Computed values

When a neutral O vacancy in Y2ScInO (P4/mmm) (30-atom cell) is calculated with DFT-PBEsol, the N(E) within ~0.4 eV of EF is 0.723 states/eV per atom.
When As2MgNi6P2 (Amm2) is calculated with DFT-HSE06, the N(E) within ~0.4 eV of EF is 0.346 states/eV per atom.
When LiZn7Ag6 (Amm2) is calculated with DFT-r2SCAN, the N(E) within ~0.4 eV of EF is 0.239 states/eV per atom and the excess enthalpy over a mechanical mixture of I4/mmm Li4Ag3 and I4/mmm Zn4Ag3 is -31.68 meV per atom.
We ran r2SCAN+SOC on neutral V_Ta in Pt2Ta (Immm) (27-atom cell) and found that its N(E) within ~0.4 eV of EF is 0.538 states/eV per atom.
We ran vdW-DF3-opt2 on ZrNiBi (F-43m) and found that its N(E) within ~0.4 eV of EF is 0.749 states/eV per atom.
When C2Sc2Ta (C2/c) is calculated with DFT-r2SCAN, the N(E) within ~0.4 eV of EF is 0.378 states/eV per atom, the Hill-averaged shear modulus GH is 113.7 GPa, the Hill-averaged Young's modulus is 271.9 GPa, the Voigt-Reuss-Hill Poisson ratio ν_VRH is 0.196, the longitudinal sound velocity vl (polycrystalline) is 6.683 km s⁻¹ and the S-wave velocity of the polycrystalline material is 4.111 km s⁻¹.
When ordered Hf0.5Zr0.5V2 (F-43m) is calculated with DFT (LDA), the N(E) within ~0.4 eV of EF is 1.902 states/eV per atom.
When AsS2Se13Sn6Ti2 (Cm) is calculated with rVV10, the N(E) within ~0.4 eV of EF is 0.334 states/eV per atom.
We ran DFT-HSE06 on neutral Se_In (next to 1 Se and 5 Te) in Ga3In4SeTe6 (P-1) (28-atom cell) and found that its N(E) within ~0.4 eV of EF is 0.341 states/eV per atom.
When Ge3La4O2SnY4 (Amm2) is calculated with DFT-r2SCAN, the N(E) within ~0.4 eV of EF is 0.746 states/eV per atom and the excess enthalpy over a mechanical mixture of I4/mmm La2Y2Sn2O and I4/mmm La2Y2Ge2O is 7.408 meV per atom.
We ran r2SCAN+SOC on Al_Zn (4-fold site) in GaPt4Sr2Zn3 (C222) (1 in 9) and found that its N(E) within ~0.4 eV of EF is 0.342 states/eV per atom.
We ran OFR2 on AsCu3S4 (P-43m) and found that its N(E) within ~0.4 eV of EF is 0.392 states/eV per atom.
When Ag substituting for Pt (next to 3 Al, 3 Cu and 6 Pt) in Pt3Cu2Al2 (R3m) (16.7% Ag) is calculated with r2SCAN+SOC, the N(E) within ~0.4 eV of EF is 0.412 states/eV per atom.
When a neutral Sc-on-As antisite in SrScAs (P4/nmm) (48-atom cell) is calculated with DFT-r2SCAN, the N(E) within ~0.4 eV of EF is 0.877 states/eV per atom.
We ran MS-B86bl on neutral Ag_Ga in AgBaGaMg2 (I4mm) (25-atom cell) and found that its N(E) within ~0.4 eV of EF is 0.645 states/eV per atom.
When Ta_In (site 2 of 3) in In2Pt3 (P63/mmc) (1 in 16) is calculated with SG4, the N(E) within ~0.4 eV of EF is 0.286 states/eV per atom.
Measurements on MnPd (CuAuI type, P4/mmm) find an ordered moment of 4.4 μB (for Mn, 298 K, neutron diffraction). When L10 MnPd (P4/mmm) is calculated with EV93, the N(E) within ~0.4 eV of EF is 0.412 states/eV per atom and the maximum site-projected spin moment is 3.934 μ_B.
When Ru_Al (site 1 of 2) in D022 Al3Ta (I4/mmm) (1 in 27) is calculated with r2SCAN-L, the N(E) within ~0.4 eV of EF is 0.324 states/eV per atom.
When neutral Ga_Hf (14-fold site) in CuGa2Hf6 (P-62m) (27-atom cell) is calculated with DFT-PBEsol, the N(E) within ~0.4 eV of EF is 0.851 states/eV per atom.
We ran SCAN+rVV10 on BY (R-3m) and found that its N(E) within ~0.4 eV of EF is 0.704 states/eV per atom.
We ran rVV10 on neutral Se_Pt (site 1 of 4) in Pt4S3Se7Ti (P3m1) (45-atom cell) (remark: doubtful: the average over energy may be far from the value at the Fermi level itself, and can even change the other way) and found that its N(E) within ~0.4 eV of EF is 0.301 states/eV per atom.
We ran HSEsol on Ru substituting for Ir (next to 6 Ir, 4 Mg and 4 Zr) in MgZr2Ir3 (P4/mmm) (1 in 12) and found that its N(E) within ~0.4 eV of EF is 0.334 states/eV per atom.
We ran DFT-PBEsol on neutral V_Y (12-fold site) in Ga2RuY6 (P31m) (27-atom cell) (remark: doubtful: the average over energy may be far from the value at the Fermi level itself, and can even change the other way) and found that its N(E) within ~0.4 eV of EF is 1.000 states/eV per atom.
When Hf4InN2Zn (P-6m2) is calculated with N12, the N(E) within ~0.4 eV of EF is 0.337 states/eV per atom.